In2CO (space group #187) / revPBE+D3(BJ) / density of states within about 0.4 eV of the Fermi level: 0.092 states/eV per atom
TaNbN (space group #157) / DFT (r2SCAN) / density of states within about 0.4 eV of the Fermi level: 0.378 states/eV per atom
zirconium sulfocarbide MAX phase (space group #194), neutral Zr vacancy (V_Zr), 32-atom simulation cell / DFT (LDA) / density of states within about 0.4 eV of the Fermi level: 0.267 states/eV per atom
Ti3VAl2C2 (space group #156) / SCAN / density of states within about 0.4 eV of the Fermi level: 0.416 states/eV per atom
A15 Nb3Ge (space group Pm-3n) / TPSS (remark: doubtful) / density of states within about 0.4 eV of the Fermi level: 0.998 states/eV per atom
HfTi2N3 (space group #71) / DFT (PBE) / density of states within about 0.4 eV of the Fermi level: 0.418 states/eV per atom
SiSn (space group #160) / DFT (PBEsol) / density of states within about 0.4 eV of the Fermi level: 0.124 states/eV per atom
Sn2Si2Ge3C (space group #160) / DFT (PBEsol) / density of states within about 0.4 eV of the Fermi level: 0.121 states/eV per atom
Zr3TaAl2C2 (space group #156), C-site B (B_C) (next to 6 Zr), 1 of 8 replaced / DFT (PBEsol) / density of states within about 0.4 eV of the Fermi level: 0.417 states/eV per atom
carborundum (SiC) (space group #5) / PBEsol+D3(BJ) / density of states within about 0.4 eV of the Fermi level: 0.196 states/eV per atom
ZrTiCoSi2 (space group I-4m2), Hf substituting for Zr, 1 in 5 / DFT (PBEsol) / density of states within about 0.4 eV of the Fermi level: 0.850 states/eV per atom / spin polarisation near the Fermi level: 20.01 % / net spin moment of the cell: 5.089 μB / largest spin moment on one atom: 0.619 μB
PtNiSi2 (space group #31) / DFT (PBE) / density of states within about 0.4 eV of the Fermi level: 0.299 states/eV per atom
Ti4Si3Ge (space group #69), Ge-site Ni (Ni_Ge), 1 of 4 replaced / vdW-DF-cx / density of states within about 0.4 eV of the Fermi level: 0.629 states/eV per atom
NbWS2Se2 (space group #156), Nb-site In (In_Nb), 1 of 4 replaced / PBE+D3(BJ) / density of states within about 0.4 eV of the Fermi level: 0.284 states/eV per atom
dihafnium silicide (Hf2Si) (space group #140), neutral interstitial H atom (H_i), 24-atom simulation cell / RPBE / density of states within about 0.4 eV of the Fermi level: 0.390 states/eV per atom
Zr3C2 (space group #160), C-site Si (Si_C) (site 1 of 2), doped with 12.5% silicon / DFT (LDA) (remark: doubtful: the average over energy may be far from the value at the Fermi level itself, and can even change the other way) / density of states within about 0.4 eV of the Fermi level: 0.495 states/eV per atom